Computed values

1. chlorine on Ni sites in the NiAl(110) / Si-terminated 3C-SiC(111) coincidence interface, ground-state solute site, one solute per 1.16 nm² of interface, lattice-matched at 10:14 surface cells with a 10.9° twist, SiC strained by 1.4% and -0.6%: DFT (r2SCAN) (remark: an idealized interface, with no sites tried inside the SiC) r_min(Cl–Si) measured from the solute 2.15 Å, r_min(Cl–Al) measured from the solute 2.26 Å, r_min(Cl–Ni) measured from the solute 2.39 Å, r_min(Cl–C) measured from the solute 2.91 Å, Bader charge of the Cl solute -1.03 e, Hirshfeld magnetic moment of the Cl solute 0.00 μB
2. Cl substituting for Ni at the metastable form of the coincidence interface of Si-terminated NiSi2(111) with O-terminated α-quartz SiO2(0001), most stable site, one solute atom per 0.88 nm², matched at 7:4 surface cells, rotated by 19.1°, SiO2 strained by 2.4% and 2.4%: DFT (r2SCAN) (remark: an idealized interface, with no sites tried inside the SiO2; the partner has distorted; the clean interface may be only metastable; a lower, rearranged form isn't counted) r_min(Cl–Si) measured from the solute 2.09 Å, Bader charge of the Cl solute -0.78 e, site volume of the Cl solute from Voronoi tessellation 23.5 Å3
3. Cl substituted for Si at the Σ3 (111)[1-10] STGB in cubic fluorite-type NiSi2, solute at its minimum-energy site, area per solute 0.88 nm²: DFT (r2SCAN) r_min(Cl–Si) measured from the solute 2.16 Å, r_min(Cl–Ni) measured from the solute 2.57 Å, Bader charge of the Cl solute -0.73 e, site volume of the Cl solute from Voronoi tessellation 21.5 Å3
4. Cl at the Ir(111)/3C-SiC(111) coincidence interface with Si-terminated SiC, ground-state solute site, one solute per 0.77 nm² of interface, lattice-matched at 4:3 surface cells with a 30° twist, SiC strained by 1.9% and 1.9%: DFT (r2SCAN) (remark: an idealized interface, with no sites tried inside the SiC) r_min(Cl–Si) measured from the solute 2.14 Å, r_min(Cl–Ir) measured from the solute 2.32 Å, r_min(Cl–C) measured from the solute 2.94 Å, Bader charge of the Cl solute -0.63 e, Hirshfeld magnetic moment of the Cl solute 0.00 μB, site volume of the Cl solute from Voronoi tessellation 16.2 Å3